First-principles data

r2SCAN on r2SCAN+rVV10 geometries run on amorphous InGaZnO4 with a surface OH density of 6.9 nm⁻², surface O atom (bonded to H, Zn and Ga; donating an H bond to O; 0.5 Å below the adsorbate-free surface's top heavy atom) beside reacted MeOH (split into CH3O (on Ga) and H (on O)), θ = 0.86 nm⁻² (remark: one small patch, and a learned potential made the glass; the surface is metastable, as it has a lower form; other products may be lower) finished: Bader charge on O in the ground state = -1.28 e, Bader atomic charge q(O) in the core-hole final state, hole charge counted = -0.87 e
DFT-r2SCAN run on quartz (silicon dioxide) in P3221, germanium–potassium defect pair (Ge_Si–K_i), charge +1, atom: O with 1 Si at 1.63 Å, 1 Ge at 1.75 Å and 1 K at 2.86 Å, 1.8 Å from the defect finished: ground-state Bader charge of O = -1.46 e, change in O Bader charge relative to the perfect crystal = 0.17 e
r2SCAN on r2SCAN+rVV10 geometries run on amorphous HfO2 with 6.7 OH per nm², surface O atom (bonded to Hf, and to Hf of the adsorbate; level with the adsorbate-free surface's top heavy atom) beside the adsorbed product of the step O-H* + HfCl4 → O-HfCl3* + HCl, coverage 0.84 per nm² (remark: one small patch, and a learned potential made the glass; the product may have lower forms) finished: Bader charge on O in the ground state = -1.20 e, Bader atomic charge q(O) in the core-hole final state, hole charge counted = -0.71 e
r2SCAN on r2SCAN+rVV10 geometries run on Si(100)-(2×1) with two F atoms per dimer, one at each end, O atom (bonded to Mo) of intact adsorbed MoO2Cl2, θ = 0.85 nm⁻² (remark: a bond of the surface opens) finished: Bader charge on O in the ground state = -0.71 e